Calculations on orthorhombic Pt2 Ta1 in Immm with GGA-PBEsol yield an incompressibility of 284 GPa.

Calculations on orthorhombic Al1 Co4 Ni1 Pt4 in Cmmm with r²SCAN yield an incompressibility of 207 GPa.

With r²SCAN, we obtain for rhombohedral Bi1 Ca1 O3 in R-3 an incompressibility of 115 GPa.

Calculations on orthorhombic Pb1 Pd4 Sn1 in Pmn2_1 with PET-MAD-S 1.6 (machine-learned potential) yield an incompressibility of 110 GPa.